{"formula": "β-Si3N4(0001) with 6.0 NH2 and 6.0 NH per nm²", "case": "band of the symmetric N-H stretch of hydrogen-bonded NH2 bonded to Si (mixed with the N-H stretch of weakly hydrogen-bonded NH bonded to two Si; one mode per cell) at the reacting site after the step N-H* + N-Hf(NH2)3* → (N)2Hf(NH2)2* + NH3 (earlier: HfCl4 binds at N-H and loses Cl as HCl, then NH3 replaces the grafted group's Cl with NH2, releasing HCl (three times)), 1.5 nm² cell", "xc": "r²SCAN+rVV10", "remark": "such values missed their lab check in r2SCAN+rVV10; the product may have lower forms; rough for a hydrogen-bonded group", "anharmonic frequency (Morse estimate) [cm^-1]": 3254}
{"formula": "amorphous SiO2 with 4.1 OH per nm²", "case": "band of the Si-O stretch of O bonded to Hf and Si (one mode per cell) at the reacting site before the step O-H* + O-HfCl3* → (O)2HfCl2* + HCl (earlier: HfCl4 binds at O-H and loses Cl as HCl), 1.5 nm² cell", "xc": "r²SCAN+rVV10", "remark": "one small patch, and a learned potential made the glass", "average length of the bonds undergoing the stretching vibration [Å]": 1.589, "interatomic force constant along the bond axis, from the Cartesian Hessian [eV/Å²]": 29.4, "relative weight of the specified vibration in the band [%]": 61}
{"formula": "zinc-blende InSb", "sg": "F-43m", "case": "Er on In's site", "xc": "r²SCAN+rVV10 with HSE06 band edges", "remark": "this method missed its lab check", "sole stable charge state [e]": 0.00}
{"formula": "SiH3N(CH3)2* → SiH2N(CH3)2* + H* on Si-terminated Mo3Si(110) with 8.9 Si/nm² preadsorbed", "case": "supercell area of 1.35 nm²", "xc": "harmonic transition-state theory on RPBE//rev-vdW-DF2", "remark": "may be too fast, as any rise to the separated fragments isn't counted; the reactant is unbound in this method, so this means little", "200 °C forward rate constant, log10(k/s⁻¹)": 9.4, "300 °C forward rate constant, log10(k/s⁻¹)": 9.8, "400 °C forward rate constant, log10(k/s⁻¹)": 10.2}
{"formula": "TaN", "sg": "P-6m2", "case": "(10-10) cleavage with Pt replacing Ta atoms at the fracture plane, WC prototype, 2.95 Pt/nm², i.e. 1 per 4 primitive 2D cells, no net cell charge, cleavage between planes spaced 1.70 Å, N-terminated versus Ta-terminated faces, Pt on the Ta-terminated face after relaxation", "xc": "r2SCAN", "remark": "r2SCAN probably overstates the clean faces' magnetism", "Pt Bader charge [e]": -0.84, "nearest Pt–N separation [Å]": 2.122, "height of platinum relative to the outermost substrate atom [Å]": -1.49}
{"formula": "an N vacancy near the interface of HfO2 on GaN(0001)", "case": "0.9 Å into the GaN from interface 2, the N face, (000-1), of GaN against HfO2, at a site bonded to 3 Ga + 1 Hf", "xc": "HSE06", "remark": "one site in one model", "total spin magnetisation in charge state -1 [Bohr magnetons]": 0.00, "minimum Ga–Ga distance across the vacancy (q = -1) [Å]": 2.68}
{"formula": "monoclinic Ga2O3", "case": "sulfur dopant on an oxygen site paired with a beryllium dopant on a gallium site, charge -1, at a 4-fold site of Ga and a 3-fold site of O, Cs symmetry, atom: the defect's Be, with 3 O and 1 S as neighbours", "xc": "r2SCAN", "on-site force constant along the stiffest axis (all other atoms fixed) [eV/Å²]": 16.6, "second-largest eigenvalue of the single-atom Hessian (all other atoms frozen) [eV/Å²]": 12.8, "on-site IFC (softest axis, other atoms fixed) [eV/Å²]": 9.35}
{"formula": "[Ti(C5H7O2)(H2O)4]2+ (solvent: water)", "case": "octahedral, doublet, ligand bound by 2 carbonyl O; ligand, in any protonation state: acetylacetonate", "xc": "ωB97M-V/SMD//B3LYP-D4 with 12 explicit outer waters", "sum of IAO charges on the outer-shell water molecules [e]": 0.59}
{"formula": "(Nd, Ta) co-doped anatase TiO2 (1 Nd_Ti + 1 Ta_Ti in 16 f.u.)", "case": "most stable of the configurations tested, unstressed", "xc": "LDA", "remark": "the same calculation in r2SCAN+rVV10 missed its lab check; the rutile cell is partly reconstructed; the rutile cell can't hold a distortion that may lower it; these methods wrongly put other TiO2 phases below rutile", "E − E_rutile [meV per formula unit]": -20.3}
{"formula": "gas-phase dissociative ionization e⁻ + TeMe(OSiMe3) → Te(OSiMe3) + CH3⁺ + 2 e⁻", "xc": "ωB97M-V//ωB97X-D3(BJ)", "remark": "not checked against measurements", "thermochemical onset at 0 K [eV]": 11.96}
{"formula": "gaseous SiF3I", "case": "name: trifluoroiodosilane", "xc": "G0W0@ωB97X-D3(BJ)//ωB97X-D3(BJ)", "binding energy of occupied level 7, counted from the highest, with levels of like energy grouped [eV]": 18.7}
{"formula": "NH3* → NH2* + H* on Mo(321) precovered with 3.0 (CH3)3CN/nm²", "case": "supercell area of 1.67 nm²", "xc": "harmonic transition-state theory on rev-vdW-DF2", "remark": "this method missed its lab check on clean surfaces' barriers; the layer rearranges into a lower form than its reference; the layer has a lower arrangement that the search missed; counts from the reactant's rearranged layer; the top may be too high, as its layer is in a higher form than the reactant's; the search may have missed a lower arrangement of the layer", "200 °C forward rate constant, log10(k/s⁻¹)": 6.9, "300 °C forward rate constant, log10(k/s⁻¹)": 7.9, "400 °C forward rate constant, log10(k/s⁻¹)": 8.6}
{"formula": "Ti2CN", "sg": "I41/amd", "case": "F bound to the Ti vacancy, F at Ti vacancy, 5 Ti and 1 C neighbours, host C displaced off lattice sites, vacancy formation included, F2 gas and elemental Ti references", "xc": "PBEsol on rescaled r²SCAN geometries", "remark": "not checked against measurements", "solution energy without ZPE correction [eV]": 2.72, "solution energy including r2SCAN zero-point energy [eV]": 2.74}
{"formula": "amorphous In-Zn oxide (In:Zn = 1:2)", "case": "In atom (with a share of the trapped electrons; neighbours O at 2.10, 2.14 and 2.15 Å; nearest metal Zn at 2.64 Å; 2.72 Å from the defect) at interstitial H (charge -1; as a hydroxyl; nearest metals Zn at 2.2 Å, Zn at 2.4 Å, Zn at 2.5 Å, In at 2.7 Å and In at 2.7 Å)", "xc": "LAK on r²SCAN geometries", "remark": "such values missed their lab check, which had only other elements; a learned potential made the glass; metals trap two of the electrons, and in HSE06 such forms are almost never as stable as charge +1; includes a lasting rearrangement of the glass", "¹¹⁵In quadrupolar coupling constant C_Q [MHz]": -196, "quadrupolar asymmetry parameter ηQ": 0.32}
{"formula": "Al4Sb3As", "sg": "P-43m", "case": "interstitial magnesium atom, ordered alloy", "xc": "DD-RSH-CAM", "remark": "a further charge may be stable; a lower state may be missing; this method missed its lab check", "upper limit of the stable charge-state range [e]": 2}
{"formula": "bare Si0.5Ge0.5(100) in the p(2×2) buckled-dimer reconstruction", "case": "N atom (bonded to 2 C and Si, and to Si of the surface) of intact adsorbed SiMe3(NMe2), θ = 0.82 nm⁻²", "xc": "HSE06 ΔSCF on r²SCAN+rVV10 geometries", "remark": "not checked against measurements; one random arrangement of the alloy", "N 1s CLS (reference: N bonded to 2 C and 1 Si in gaseous TMSDMA) [eV]": 1.58}
{"formula": "O_i near the m-HfO2(001)/a-SiO2 interface", "case": "2.1 Å into the monoclinic HfO2 from interface 1, bonded to 1 O at charge +2, bonded to 1 Hf + 2 Si at charge -2, Fermi level at the VBM of monoclinic HfO2, against O2 molecules", "xc": "r2SCAN", "remark": "one site in one model; not checked against measurements", "defect formation energy E_f for q = -1 [eV]": 2.26}
{"formula": "amorphous phase of In-Ga-Zn-O with 5:1:3 cation stoichiometry", "case": "Ga atom (bonded to 4 O; 3.93 Å from the defect) at interstitial H (charge -1; as H on metal; nearest metals Zn at 1.7 Å, In at 1.9 Å, Zn at 2.5 Å, Ga at 2.9 Å and In at 3.2 Å)", "xc": "r2SCAN", "remark": "such values missed their lab check; a learned potential made the glass; usually not the lowest form at this charge", "C_Q (e²qQ/h) of ⁷¹Ga [MHz]": 20.7, "quadrupolar asymmetry parameter ηQ": 0.81}
{"formula": "Ru(cymene)(chd) adsorbed on Ru(0001) precovered with 5.7 CO per nm²", "case": "1.59 nm² cell, chd: 1,3-cyclohexadiene, cymene: p-cymene", "xc": "rev-vdW-DF2", "nearest surface Ru distance from adsorbate C [Å]": 2.27, "longest intra-adsorbate Ru-C bond length [Å]": 2.36, "maximum C-C bond length within the adsorbate [Å]": 1.54, "adsorbate C–H bond length [Å]": 1.15}
{"formula": "gallium zinc oxide (amorphous, 1 Ga per 1 Zn)", "case": "O atom (bonded to 3 Ga; 3.56 Å from the defect) at an O vacancy holding one H (charge -1; as H on metal; the missing O was bonded to 2 Ga and 1 Zn; nearest metals Zn at 1.7 Å, Ga at 1.7 Å, Ga at 2.1 Å, Zn at 3.4 Å and Ga at 3.5 Å)", "xc": "r2SCAN", "remark": "not checked against measurements; a learned potential made the glass; metals trap two of the electrons; without the cell's charged background, about 0.2 eV higher per unit of positive charge; with the core hole its sign may differ", "O 1s binding energy shift in the initial-state approximation, relative to the O mean in the pristine film [eV]": 0.26, "initial-state oxygen 1s core-electron binding energy minus that of the same atom without the defect [eV]": -0.13}
{"formula": "symmetric-dimer (2×1) reconstruction of bare diamond(100)", "case": "etch step CHF3(g) → CF2 (near the surface, with no covalent bond to it) + F (on 1 C) + H (on 1 C) (CHF3 breaking its C-F bond), cell area 1.01 nm²", "xc": "RPBE//r²SCAN+rVV10", "remark": "not checked against measurements; its electronic state is in doubt; r2SCAN+rVV10's magnetism here may be an artefact", "pre-reaction adsorption energy (negative = favorable) [eV]": 0.14, "E_rxn (product minus isolated reactants) [eV]": -0.33}
{"formula": "isolated Ta adatom on Ir(111) at an A step (square microfacet)", "xc": "transition-state theory on PBEsol with r²SCAN+rVV10's prefactor", "remark": "the same calculation in r2SCAN+rVV10 missed its lab check on barriers", "single-path hop rate of a step-attached adatom along the step foot at 25 °C [s⁻¹]": 2.2e-05, "single-path hop rate of a step-attached adatom along the step foot at 100 °C [s⁻¹]": 0.062, "single-path hop rate of a step-attached adatom along the step foot at 250 °C [s⁻¹]": 520, "single-path hop rate of a step-attached adatom along the step foot at 400 °C [s⁻¹]": 79000}
{"formula": "Si(100)-(2×1), with one Br on each dimer atom", "case": "etch step (*Si)2(*SiBr)SiBr + F2(g) → (*Si)2SiBrF + *SiBrF (F2 breaking the Si-Si dimer bond), 1.18 nm² cell", "xc": "r²SCAN+rVV10", "ZPE correction to the reactant adsorption energy [eV]": 0, "ΔZPE_rxn (separated reactants → product) [eV]": 0.08}
{"formula": "Pt2Al3", "sg": "P-3m1", "case": "freestanding 0.63-nm-thick (01-12)-oriented thin film, 9-monolayer film, J ∥ [2-1-10], 300 K", "xc": "PBEsol on rescaled r²SCAN geometries", "remark": "not checked against measurements", "ballistic conductance per unit width for a Fermi level shift of -0.2 eV [G₀/nm]": 4.75, "ballistic conductance per unit width for a Fermi level shift of -0.1 eV [G₀/nm]": 4.80, "ballistic conductance per unit width for a Fermi level shift of +0.1 eV [G₀/nm]": 3.94, "ballistic conductance per unit width for a Fermi level shift of +0.2 eV [G₀/nm]": 3.59}